First-principles data

| Formula | Symmetry | Case | Functional | Result | observed |
|---|---|---|---|---|---|
| GeSiO₄ | P6₃ | - | DFT-PBE | density 2.677 g/cm³; mean distance to the nearest neighbour 1.645 Å; lattice constant a 5.136 Å; lattice constant c 8.944 Å | - |
| HfGeSi₂O₈ | P3 | - | DFT-r2SCAN | density 3.237 g/cm³; mean distance to the nearest neighbour 1.650 Å; lattice constant a 5.280 Å; lattice constant c 9.247 Å; mean distance from the Hf site to its 4 nearest neighbours 1.927 Å | - |
| Sn₂SSe₃ | P3̄m1 | - | PBE+D3(BJ) | density 5.944 g/cm³; mean distance to the nearest neighbour 2.764 Å; lattice constant a 3.785 Å; lattice constant c 22.81 Å; mean distance from the Sn site to its 6 nearest neighbours 2.780 Å | - |
| Fe-Co-Ga compound FeCoGa₂ | P4/mmm | - | DFT-PBEsol | density 9.165 g/cm³; mean distance to the nearest neighbour 2.462 Å; lattice constant a 2.845 Å; lattice constant c 5.689 Å; mean distance from the Co site to its 14 nearest neighbours 2.629 Å | - |
| magnesium indium hafnium oxide MgIn₂HfO₆ | P6̄m2 | - | DFT-PBE | density 6.689 g/cm³; mean distance to the nearest neighbour 2.053 Å; lattice constant a 3.544 Å; lattice constant c 12.06 Å; mean distance from the Hf site to its 5 nearest neighbours 2.028 Å | - |
| SnAs₂S₄ | Pnma | - | DFT-PBE | density 4.013 g/cm³; mean distance to the nearest neighbour 2.417 Å; lattice constant a 9.558 Å; lattice constant b 3.725 Å; lattice constant c 18.44 Å; mean distance from the Sn site to its 6 nearest neighbours 2.949 Å | - |
| indium scandium nitride InSc₃N₄ | P4/mmm | - | DFT-PBE | density 5.315 g/cm³; mean distance to the nearest neighbour 2.246 Å; lattice constant a 3.224 Å; lattice constant c 9.188 Å; mean distance from the In site to its 6 nearest neighbours 2.313 Å | - |
| cadmium zinc oxide CdZnO₂ | Cm | - | DFT-PBEsol | density 6.247 g/cm³; mean distance to the nearest neighbour 2.018 Å; lattice constant a 5.854 Å; lattice constant b 3.380 Å; lattice constant c 5.635 Å; β of the conventional cell 90.01 ° | - |
| gold gallium bromide AuGaBr₄ | C2/m | - | PBE+D3(BJ) | density 5.656 g/cm³; lattice constant a 13.21 Å; lattice constant b 3.921 Å; lattice constant c 7.244 Å; β of the conventional cell 113.4 °; mean distance from the Ga site to its 6 nearest neighbours 2.635 Å | - |
| rocksalt LiCl | - | +1% biaxial strain in the (001) plane | DFT-PBEsol | density 2.139 g/cm³; mean distance to the nearest neighbour 2.516 Å; shortest distance from Cl to its first shell of neighbours 2.516 Å; longest distance from Cl to its first shell of neighbours 2.557 Å; strain normal to the (001) plane -0.648 % | unstrained LiCl (rock-salt, Fm-3m): density = 2.07 g/cm³ |
| tantalum niobium selenide TaNbSe₅ | Amm2 | - | DFT-PBEsol | density 5.762 g/cm³; mean distance to the nearest neighbour 2.492 Å; lattice constant a 4.966 Å; lattice constant b 5.101 Å; lattice constant c 15.21 Å; mean distance from the Se site to its first shell of neighbours 2.516 Å | - |
| lanthanum aluminum tantalum oxide LaAlTa₂O₈ | P2 | - | DFT-PBE | density 7.311 g/cm³; mean distance to the nearest neighbour 1.966 Å; lattice constant a 4.966 Å; lattice constant b 5.752 Å; lattice constant c 5.221 Å; β of the conventional cell 92.74 ° | - |
| hafnium titanium niobium nitride Hf₂TiNb₂N₅ | R3m | - | DFT-PBEsol | density 10.34 g/cm³; mean distance to the nearest neighbour 2.181 Å; lattice constant a 3.107 Å; lattice constant c 38.08 Å; mean distance from the Ti site to its 6 nearest neighbours 2.147 Å | - |
| AgInOS | R3m | - | DFT-PBEsol | density 7.010 g/cm³; mean distance to the nearest neighbour 2.416 Å; lattice constant a 3.515 Å; lattice constant c 17.98 Å; mean distance from the In site to its 3 nearest neighbours 2.246 Å | - |
| Li-Hg compound LiHg₂ | P6/mmm | - | DFT-PBEsol | density 10.87 g/cm³; mean distance to the nearest neighbour 2.886 Å; lattice constant a 4.867 Å; lattice constant c 3.039 Å; mean distance from the Li site to its 14 nearest neighbours 3.172 Å | - |
| Ba2AlNbO6 | P4/mmm | - | DFT-PBEsol | density 6.380 g/cm³; mean distance to the nearest neighbour 2.130 Å; lattice constant a 4.001 Å; lattice constant c 7.975 Å; mean distance from the Ba site to its 12 nearest neighbours 2.831 Å | - |